First-principles data

| Compound | Symmetry | Functional | Formation energy [eV/atom] |
|---|---|---|---|
| InGa3P2Sb2 | P-4m2 | HSE | -0.29 |
| orthorhombic Hg4PbSe4Te | Imm2, orthorhombic | r²SCAN | -0.24 |
| tetragonal Hg5Zn2S7 | I-4m2, tetragonal | PET-OMat-S (machine-learned potential) | -0.31 |
| tetragonal NbRhPtCu | I-4m2, tetragonal | SevenNet-0 (machine-learned potential) | -0.45 |
| rhombohedral Mg3AlGaO6 | R3m, rhombohedral | LDA | -2.85 |
| hexagonal TiNb4AlC2 | P-6m2, hexagonal | MACE-MPA-0 (machine-learned potential) | -0.45 |
| cubic CaLaPt4 | F-43m, cubic | MACE-MPA-0 (machine-learned potential) | -1.04 |
| hexagonal Ca3ZnAl3Ga2 | P-62m, hexagonal | r²SCAN | -0.41 |
| tetragonal HfTiZn2 | P4mm, tetragonal | RPA@r2SCAN | -0.14 |
| SrZnAsF | P4/nmm | GGA-PBEsol | -1.91 |
| orthorhombic HfV3C4 | Pmm2, orthorhombic | PET-OMat-S (machine-learned potential) | 0.00 |
| Li2InGaO4 | I-4 | SCAN+rVV10 | -2.09 |